Simulation summary

PET-OMat-S (machine-learned potential) predicts that Pd3Pt4Sb (space group I4/mmm, tetragonal) (remark: without LO-TO splitting) has a highest zone-center phonon frequency of 185 cm-1.

PBEsol gives Sn3Pt2RhLa3 (space group P-62m, hexagonal) (remark: without LO-TO splitting) a highest zone-center phonon frequency of 192 cm-1.

PET-MAD-S 1.6 (machine-learned potential) predicts that MoVTa4 (space group P4/mmm, tetragonal) (remark: without LO-TO splitting) has a highest zone-center phonon frequency of 225 cm-1.

PBEsol gives Ga4CoRh2La (space group R-3m, rhombohedral) (remark: without LO-TO splitting) a highest zone-center phonon frequency of 232 cm-1.